First-principles data

Crystal & Case & Functional & Remark & Result \\
\hline
low-density non-crystalline SiO$_{2}$ & one CO2 molecule, at the bottleneck of one simulation cell, within a ring of 9 Si and 9 O, centered 2.34 Å from the nearest atom of the unperturbed glass, shortest contact C···O 2.56 Å & PBE0-D3(BJ) on r2SCAN+rVV10 geometries & not checked against measurements; the glass is a bond-switching model & E$_{a}$ for permeation (highest transition state on the easiest route through the glass vs. the free gas) 0.46 eV; migration barrier from the lowest-energy site to the highest saddle point on the most favorable path through the glass 0.83 eV \\
amorphous InGaZnO$_{4}$ & O atom (bonded to 2 In and 1 Ga; 3.14 Å from the defect) at an O vacancy holding two H (charge 0; as two H on metals; the missing O was bonded to 2 In and 1 Zn; nearest metals In at 2.0 Å, In at 2.4 Å, Zn at 3.2 Å, Ga at 3.3 Å and Ga at 3.6 Å) & r²SCAN & such values missed their lab check; a learned potential made the glass & ¹⁷O C_Q 4.34 MHz; electric-field-gradient (EFG) asymmetry η 0.61 \\